Computed values

[r²SCAN] amorphous indium-selenium (11 at.% In and 89 at.% Se) (remark: a learned potential made the glass): dielectric constant κ (static) = 11.3
[r²SCAN] amorphous Zn-W-Ga-O (cation ratio Zn:W:Ga = 63:20:17) (remark: a learned potential made the glass): dielectric constant κ (static) = 12.9
[r²SCAN] amorphous germanium-arsenic-tellurium-selenium (23 at.% Ge, 29 at.% As, 9 at.% Te and 39 at.% Se) (remark: a learned potential made the glass): dielectric constant κ (static) = 13.2
[r²SCAN] amorphous La50Ta26Nb24 oxide (remark: a learned potential made the glass): dielectric constant κ (static) = 22.1
[r²SCAN] amorphous Si oxynitride with 37% N (remark: a learned potential made the glass): dielectric constant κ (static) = 5.67
[r²SCAN] amorphous germanium-tellurium-selenium (8 at.% Ge, 33 at.% Te and 59 at.% Se) (remark: a learned potential made the glass): dielectric constant κ (static) = 17.5
[r²SCAN] amorphous germanium-silicon-tellurium-selenium (33 at.% Ge, 17 at.% Si, 20 at.% Te and 30 at.% Se) (remark: a learned potential made the glass): dielectric constant κ (static) = 14.9
[r²SCAN] amorphous Si50Al36Ca14 oxide (remark: a learned potential made the glass): dielectric constant κ (static) = 6.55
[r²SCAN] amorphous Lu-Ta-Hf-O (cation ratio Lu:Ta:Hf = 50:32:18) (remark: a learned potential made the glass): dielectric constant κ (static) = 16.5
[r²SCAN] amorphous As40Te33Se27 (remark: a learned potential made the glass): dielectric constant κ (static) = 18.4
[r²SCAN] amorphous Si31B7.7O36.8N24.5 (remark: a learned potential made the glass): dielectric constant κ (static) = 5.33
[r²SCAN] amorphous Zn65W20Ge15 oxide (remark: a learned potential made the glass): dielectric constant κ (static) = 11.7
[r²SCAN] amorphous germanium-tellurium-selenium (40 at.% Ge, 33 at.% Te and 27 at.% Se) (remark: a learned potential made the glass): dielectric constant κ (static) = 17.6
[r²SCAN] amorphous Hf30Lu10O30N30 (remark: a learned potential made the glass): dielectric constant κ (static) = 23.4
[r²SCAN] amorphous Ti87Pb13 oxide (remark: a learned potential made the glass): dielectric constant κ (static) = 28.9
[r²SCAN] amorphous Al19.3Si10.9Y10.1O47.8N12 (remark: a learned potential made the glass): dielectric constant κ (static) = 10.7
[r²SCAN] amorphous Si41O13N46 (remark: a learned potential made the glass): dielectric constant κ (static) = 7.36
[r²SCAN] amorphous Si33.5Al2.9O47.6N15.9 (remark: a learned potential made the glass): dielectric constant κ (static) = 5.09
[r²SCAN] amorphous Ge40Si20Se27Te13 (remark: a learned potential made the glass): dielectric constant κ (static) = 18.7
[r²SCAN] amorphous antimony-tellurium-selenium (27 at.% Sb, 23 at.% Te and 50 at.% Se) (remark: a learned potential made the glass): dielectric constant κ (static) = 27.3
[r²SCAN] amorphous germanium-arsenic-tellurium-selenium (20 at.% Ge, 26 at.% As, 49 at.% Te and 5 at.% Se) (remark: a learned potential made the glass): dielectric constant κ (static) = 17.4
[r²SCAN] amorphous Al47B34Si19 oxynitride with 5% N (remark: a learned potential made the glass): dielectric constant κ (static) = 6.37
[r²SCAN] amorphous La13.1B11.8Si10Al8.7O28.2N28.2 (remark: a learned potential made the glass): dielectric constant κ (static) = 13.9
[r²SCAN] amorphous germanium-arsenic-tellurium-sulfur (25 at.% Ge, 5 at.% As, 30 at.% Te and 40 at.% S) (remark: a learned potential made the glass): dielectric constant κ (static) = 12.1